{"formula": "Sc", "case": "(111) thin film, thickness ~8 Å, Zr replacing the outermost Sc atoms", "xc": "PBEsol", "density of states within about 0.2 eV of the Fermi level [states/eV per atom]": 2.284}